Compound, Symmetry, System, Method, Remark, Zero-field splitting D (spin-spin part only) [MHz], Size of the zero-field splitting E (spin-spin part only) [MHz]
wurtzite aluminum nitride, No. 186, "carbon-on-nitrogen substitution, q = +1, S = 1, approximate C1 symmetry", DD-PBE0 on HSE06 geometries, such values missed their lab check; not corrected for spin contamination; values under 150 MHz may be the supercell's, 15471, 76
MgO, Fm-3m, "C on O's site, charge 0, spin 1, about D3d symmetry", DD-PBE0 on HSE06 geometries, such values missed their lab check; not corrected for spin contamination, 21166, 0.00
diamond cubic silicon, No. 227, "magnesium on a lattice site, spin-3/2 center with charge +1 and near-Td symmetry", r²SCAN on HSE06 geometries, such values missed their lab check; a mean over unlike nuclei or directions; not corrected for spin contamination; values under 150 MHz may be the supercell's, 0.00, 0.00
α-quartz silica, -, "phosphorus-on-oxygen substitution, q = +1, S = 1, approximate C1 symmetry", DD-PBE0 on HSE06 geometries, such values missed their lab check; the ground state is unsure; not corrected for spin contamination, 10368, 282
C, Fd-3m, "Cl on C's site, charge +1, spin 1, about C2v symmetry", HSE06, such values missed their lab check; not corrected for spin contamination, 3799, 1029
bixbyite In2O3, Ia-3, "N on O's site, charge +3, spin 1, about C1 symmetry", DD-PBE0 on HSE06 geometries, such values missed their lab check; not corrected for spin contamination, 35102, 281
α-alumina, -, "complex formed by a nitrogen-on-oxygen substitution and a nitrogen-on-oxygen substitution, q = +2, S = 1, approximate C1 symmetry", HSE06, such values missed their lab check; not corrected for spin contamination, 20244, 187
4H-silicon carbide, No. 186, "complex formed by a silicon-site vacancy and a nitrogen-on-carbon substitution, 4H, q = -1, S = 1, C(h) and Si(k) sites, approx. Cs point group", DD-PBE0 on HSE06 geometries, such values missed their lab check; not corrected for spin contamination, 1814, 188
IGZO (InGaZnO4), No. 10, "complex formed by an indium-site vacancy and a nitrogen-on-oxygen substitution, spin-1 complex of charge 0 on the In site whose bonds to 6 O average 2.19 Å and the O site whose bonds to 1 Ga and 3 In average 2.15 Å, roughly C1 symmetry, Ga/Zn row-ordered model", HSE06, such values missed their lab check; not corrected for spin contamination; values under 150 MHz may be the supercell's, 34153, 111
B4 zinc oxide, -, "nitrogen interstitial defect, defect charge +1, total spin 1, approximate point group Cs", HSE06, such values missed their lab check; not corrected for spin contamination, 33695, 194
zinc-blende GaP, F-43m, "vacancy of Ga next to a vacancy of P, charge +2, spin 1, about Cs symmetry", PBEsol on HSE06 geometries, such values missed their lab check; not corrected for spin contamination; values under 150 MHz may be the supercell's, 673, 49